[DFT-PBEsol] SrMg₂N₂ (space group P4mm), under uniaxial strain of -1% in the [100] direction: static dielectric constant ε0 = 22.3
[PBE+D3(BJ)] Mo2Se3Te (space group P3m1), +1.5% biaxial strain in the (0001) plane (remark: doubtful): static dielectric constant ε0 = 16.5
[DFT-PBE] YSc₂InN₄ (space group I4̄m2), +2% biaxial (001) strain at constant perpendicular cell length (remark: doubtful): static dielectric constant ε0 = 510.1
[DFT-PBEsol] MgSiP₂ (space group Pna2₁), using the MgSiAs₂ cell parameters: static dielectric constant ε0 = 12.5